Computed values

Task: estimate the r2SCAN result for CrMn4Cu2Al5Si6 (P4mm).
Answer: magnetization M 0.00 μB per atom

Q: What does HSE06 give for silicon diphosphide (Pnma)?
A: The magnetization M is 0.00 μB per atom.

Q: What does r2SCAN+rVV10 give for Na3Bi4O4Cl7 (I4/mmm)?
A: The magnetization M is 0.00 μB per atom.

Q: What does r2SCAN+rVV10 give for Hg1 Se2 Tl2 (Cmc2₁)?
A: The magnetization M is 0.00 μB per atom.

Task: estimate the r2SCAN result for LaIn(BO3)2 (R-3).
Answer: magnetization M 0.00 μB per atom

Q: What does HSE06 give for magnesium molybdate (P1̄)?
A: The magnetization M is 0.00 μB per atom.

Task: estimate the HSE06+D3 result for IrSiTe3 (R-3).
Answer: magnetization M 0.00 μB per atom

Task: estimate the r2SCAN+rVV10 result for Ag2Zr(PO4)2 (P-3).
Answer: magnetization M 0.00 μB per atom

Q: What does r2SCAN give for strontium zinc oxide (I4̄m2)?
A: The magnetization M is 0.00 μB per atom.

Q: What does r2SCAN give for C2 Ta1 U1 (R3̄m)?
A: The magnetization M is 0.00 μB per atom.

Q: What does HSEsol give for TlBiSe2 (R-3m)?
A: The magnetization M is 0.00 μB per atom.

Task: estimate the PBEsol result for LiRu7Rh4 (P3m1).
Answer: magnetization M 0.00 μB per atom

Task: estimate the PBEsol result for YCuZn4 (P-6m2).
Answer: magnetization M 0.00 μB per atom

Task: estimate the r2SCAN+U result for Ni2 O9 Zn5 (I4₁/acd).
Answer: magnetization M 0.00 μB per atom

Q: What does r2SCAN give for wurtzite copper hydride?
A: The magnetization M is 0.00 μB per atom.

Q: What does r2SCAN give for PrIr2Si2 (I4/mmm) (remark: 4f moments left out)?
A: The magnetization M is 0.00 μB per atom.

Q: What does r2SCAN give for As2 Cu1 Nb1 Si2 Zr1 (P4/nmm)?
A: The magnetization M is 0.00 μB per atom.

Q: What does r2SCAN give for Al1 Ga1 I4 (C2/c)?
A: The magnetization M is 0.00 μB per atom.

Task: estimate the r2SCAN+U result for O6 Ti1 V2 Zr1 (R3).
Answer: magnetization M 0.00 μB per atom

Task: estimate the r2SCAN result for LiSc3O3N (Pm-3m).
Answer: magnetization M 0.00 μB per atom

Q: What does r2SCAN give for Cd1 Ga2 P4 Sn1 (P4̄2m)?
A: The magnetization M is 0.00 μB per atom.

Q: What does r2SCAN give for O8 Sn1 Ti3 (Immm)?
A: The magnetization M is 0.00 μB per atom.

Task: estimate the r2SCAN result for tetraberyllium boride (I4/m).
Answer: magnetization M 0.00 μB per atom

Task: estimate the r2SCAN result for Ca1 Cu2 O4 (I4₁/a).
Answer: magnetization M 0.00 μB per atom